{"compound": "rock-salt YBi", "space_group": "Fm-3m", "system": "(001) surface, 15.8 Å film", "method": "DFT-PBEsol", "remark": "doubtful: it includes the strain energy of another functional's geometry", "surface energy [J/m2]": 0.6}